First-principles data

When the reaction Si-O + H2 → Si-H + H-O of one molecule with one Si-O bond in normal-density amorphous SiO$_{2}$ generated by bond switching (attack at the Si of one SiO4 unit, 1.6 Å bond taken as typical, leaving O shared by 2 Si with a bridging angle of 147°) is calculated with r2SCAN+rVV10 (remark: the glass is a bond-switching model), the computed gap of the cell at Γ (before the molecule comes) is 6.28 eV, the computed gap of the cell at Γ (with the molecule beside it, before it reacts) is 6.32 eV, the computed gap of the cell at Γ (at the transition state) is 5.24 eV and the computed gap of the cell at Γ (in the product) is 6.00 eV. We ran HSE06 on an As dangling bond backed by one each of Al, Ga and In, with an Br atom added, near the interface of Al$_{2}$O$_{3}$ on As-terminated In$_{0.5}$Ga$_{0.5}$As(001) (0.8 Å inside In$_{0.5}$Ga$_{0.5}$As from interface 2, where its bottom As-terminated (001) surface meets Al$_{2}$O$_{3}$) (remark: one site in one model; the passivant also bonds to other atoms) and found that its net spin moment (charge state 0) is 0.00 μB, its length of the Br atom's shortest bond, to As (charge state 0) is 2.432 Å and its intrinsic atomic orbital (IAO) charge of the Br atom (charge state 0) is -0.04 e. When a free-standing 0.6 nm diameter [010] nanowire of Cu3Al (Pmmn) (with the a axis shorter than b, 12 atoms per repeat, as Al3Cu9) is calculated with PBEsol on rescaled r2SCAN geometries (remark: this method missed its lab check on elements' work functions; partly reconstructed from the ideal cut), the work function is 4.34 eV. When the band of the In-O stretch of OH bonded to Hf and In (mixed with the symmetric In-O stretch of OH bonded to three In; one mode per cell) at the reacting site after the step O-H* + HfCl4 → O-HfCl3* + HCl on hydroxylated bixbyite-phase In$_{2}$O$_{3}$(111) with 3.4 × 10¹⁴ bridging OH per cm² (1.8 nm² supercell) is calculated with rev-vdW-DF2 (remark: not checked against measurements; noisy force constants; the product may have lower forms; less sure, as it couples to atoms that were held), the infrared intensity (per cell, field normal to the surface) is 12 km/mol. We ran r²SCAN on an ordered alloy with Re substituting for 1 of 16 Mo atoms in Mo (Im$\bar{3}$m, No. 229) (Mo$_{15}$Re (Pm-3m), neutral cell, [100] uniaxial tension with lateral and shear stresses relaxed) and found that its volume change (at 13.8% tensile strain) is 5.2 % and its volume change (at 15% tensile strain) is 5.2 %. When a C atom (bonded to 5 Ti at 2.00 to 2.17 Å; 2.1 Å from the defect's centre; 2.0 Å into the electrode from the electrode's outer plane) at a Ti vacancy (4.1 Å into the electrode from the electrode's outer plane) in a stack of Ti$_{3}$AlC(001)/m-HfO$_{2}$(001)/Ti$_{3}$AlC(001) stack is calculated with r2SCAN ΔSCF (remark: atoms' shifts narrowly missed their lab check; one small model of the interface; the stack's own moments are left out), the core-level C 1s binding-energy shift (relative to the same atom without the defect) is -0.40 eV. When a top Al atom (originally bonded to 6 F) carrying 1 CH3 (the surface has 1 F fewer) on α-AlF3(01-12) at its sixfold site (1.92 nm² cell) is calculated with r2SCAN+rVV10, the Bader charge of the Al atom is 2.59 e, the total Bader charge of the ligands is -0.74 e, the outward displacement of the Al atom is 0.11 Å, the length of the Al atom's shortest bond to the surface is 1.86 Å and the number of the Al atom's remaining bonds to the surface is 5. When gas-phase CH$_{3}$CH$_{2}$I activation by Ru(CH$_{2}$CHCH$_{2}$)$_{2}$ through oxidative addition to yield Ru(CH$_{2}$CHCH$_{2}$)$_{2}$(C$_{2}$H$_{5}$)I is calculated with transition-state theory with Eckart tunneling on ωB97M-V//ωB97X-D3(BJ) (remark: this method missed its lab check on rates; part of the path wasn't followed, so the barrier may be higher; overstated, as the saddle lies below the reactants; may be far slower at low pressure; backside and radical paths weren't searched), the log10 of the reaction probability per collision (100 °C, high-pressure limit) is -1.3, the log10 of the reaction probability per collision (200 °C, high-pressure limit) is -2.4, the log10 of the reaction probability per collision (300 °C, high-pressure limit) is -3.1 and the log10 of the reaction probability per collision (400 °C, high-pressure limit) is -3.6. When AlP (F-43m) with Ge replacing 3.12% of the Al atoms (7.6×10²⁰ cm⁻³) (non-SOC calculation, ordered array of neutral impurities, host at its undoped r2SCAN lattice constants) is calculated with HSE06 on r2SCAN geometries (remark: this method missed its lab check; its carriers are neither clearly free nor bound), the computed change in the band gap on doping (between the host-like band edges) is -0.012 eV. We ran ωB97M-V/SMD//B3LYP-D4 on the splitting of Sn(OH)$_{2}$F-OSn(OH)$_{3}$ (SnO$_{2}$ model cluster) at the Sn–O bond by H$_{2}$O$_{2}$ (its O–O bond remaining unbroken) under aqueous conditions (extra explicit waters: 3, etchant: 1 M, path: new group binds to the metal first) (remark: this method missed its lab check; the change with temperature is unreliable; the metal has fewer neighbors than in many solids, so may react far more easily than its film; the metal may hold too few waters; ωB97M-V's barriers on metals are below measured ones; forms with a further bridge, which can be much lower, were left out) and found that its Gibbs energy barrier at 80 °C (largest rise from the reactants or any minimum reached first) is 50.8 kJ/mol and its log10 of the Eyring rate per bond in s⁻¹ (80 °C, 1 mol/L of etchant) is 5.3. We ran r2SCAN on r2SCAN+rVV10 geometries on an O atom (in C2H5O; bonded to C, and to 3 Ta of the surface) of reacted EtOH (split into C2H5O (on Ta) and H (on Ta)) on bare θ-TaN(0001), ending in Ta (surface coverage 1.12 nm⁻²) (remark: the surface is metastable, as it has a lower form; other products may be lower) and found that its Bader charge of O (ground state) is -1.23 e, its Bader charge of O (with the core hole, counting its charge) is -0.77 e and its adsorbate's gain of Bader electrons with the core hole (which overstates the charge transfer) is 0.43. We ran r²SCAN on a defect pair of a carbon self-interstitial and an aluminum atom occupying a silicon lattice site (C$_{\mathrm{i}}$–Al$_{\mathrm{Si}}$) in 4H-SiC (P6$_{3}$mc, No. 186) (4H polytype, charge +3, Cs symmetry, local vibrational mode: the 6th highest of 7 found about its light atoms, mostly of atoms other than the defect's C and Al, in a phonon gap) (remark: further local modes may be missing) and found that its share of the mode's kinetic energy (on a C 2.12 Å from the defect's Al) is 0.60, its share of the mode's kinetic energy (on a Si 2.48 Å from the defect's Al, the higher in share of 2 such) is 0.06 and its share of the mode's kinetic energy (on a Si 2.48 Å from the defect's Al, the lower in share of 2 such) is 0.04. When HCOOH adsorbed on Ir(111) already carrying 7.8 CO adsorbates per square nanometre (1.03 nm² surface supercell) is calculated with rev-vdW-DF2, the net Bader charge on the adsorbate is 0.03 e, the work function change on adsorption is -0.46 eV and the highest harmonic wavenumber of the adsorbate is 3021 cm-1. When lithium diffusion via vacancies in Nb$_{4}$N$_{3}$ (I4/mmm, No. 139) (replacing niobium, with a niobium-site vacancy as its partner) is calculated with PBEsol on r2SCAN geometries (remark: not checked against measurements; activation energies built on it missed their lab check), the migration barrier (within the (001) plane) is 3.44 eV, the upper bound on the migration barrier (in all three dimensions) is 4.27 eV and the top of the highest hop in which the guest moves (above the lowest guest-vacancy pair) is 1.59 eV. We ran HSE06 on a V_N–H pair near the SiO$_{2}$/GaN heterointerface on the polar faces (1.3 Å deep in GaN, interface 1, Ga-face (0001) GaN/SiO$_{2}$) (remark: one site in one model; the defect moves or rebonds away from this site; includes a wider rearrangement of the stack; its depth differs with its charge; not checked against measurements) and found that its binding energy (positive if bound) relative to a free H atom (charge +1 before and after) is 1.82 eV, its binding energy (positive if bound) relative to a free H atom (charge 0 before and after) is 3.28 eV and its binding energy (positive if bound) relative to a free H atom (Fermi level at the CBM of GaN) is 3.09 eV. When Zn$_{2}$SnO$_{4}$ (P$_{4122}$), with 12.5% of Zn replaced by Mo (3.1 × 10^21 cm^-3) (neutral dopants periodically arranged on sites with 6-fold oxygen coordination, undoped lattice constants from r2SCAN, SOC omitted) is calculated with HSE06 on r2SCAN geometries (remark: not checked against measurements), the band velocity relative to the undoped band's (corrected for the array's band folding, at the Fermi surface) is 0.95, the spectral weight kept by the unfolded band (at the Fermi surface) is 94 %, the share of the band on Mo (at the Fermi surface) is 2.6 % and the share of the band on the replaced atom before doping (at the Fermi surface) is 1.8 %.